Simulation summary

Q: What does DFT-PBEsol give for Al₄Fe₂IrRh (P4/mmm)?
A: The enthalpy of formation is -0.7 eV per atom.

Q: What does DFT-r2SCAN give for CaPt₂AlSn (P4/nmm)?
A: The lowest optical-branch frequency at the BZ center (negative for an imaginary mode) is 43.60 cm^-1.

Task: estimate the DFT-HSE06 result for KLiInAs (R3m) (remark: doubtful: it includes the strain energy of another functional's geometry).
Answer: enthalpy of formation -0.5 eV per atom

Task: estimate the TASK result for C₆H₈O₄ (P1) (at 1 GPa) (remark: doubtful).
Answer: orientationally averaged effective hole mass (harmonic average) 4.486 mₑ

Q: What does DFT (LDA) give for Rb2InBiBr6 (R3) (remark: doubtful: it includes the strain energy of another functional's geometry)?
A: The enthalpy of formation is -1.4 eV per atom.

Task: estimate the DFT-r2SCAN result for ScCuGe (P6₃/mmc).
Answer: enthalpy of formation -0.7 eV per atom

Task: estimate the DFT-PBEsol result for Sr₂PtNiO₆ (R3̄).
Answer: enthalpy of formation -1.6 eV per atom

Task: estimate the DFT-HSE06 result for CsRb₃Gd₄S₈ (R3̄m).
Answer: orientationally averaged effective hole mass (harmonic average) 0.532 mₑ, Voigt–Reuss–Hill shear modulus 26.39 GPa, VRH Young's modulus 65.75 GPa, C11 85.29 GPa, C12 23.66 GPa and C13 23.25 GPa

Q: What does r2SCAN+D3(BJ) give for PtV₂Te₆ (C2/m)?
A: The electronic density of states near the Fermi level (within about 0.2 eV) is 0.637 states/eV per atom.

Q: What does PET-OMat-S (machine-learned potential) give for W₂Au (C2/m)?
A: The average volume per atom is 17 Å^3/atom.

Q: What does PET-OMat-S (machine-learned potential) give for HgCdSeTe (P4̄m2)?
A: The enthalpy of formation is -0.3 eV per atom.

Task: estimate the DFT-r2SCAN result for Hg5Se4Te (R3m) (+1.5% biaxial strain in the (0001) plane).
Answer: out-of-plane strain ε⊥ for the (0001) orientation -1.288 %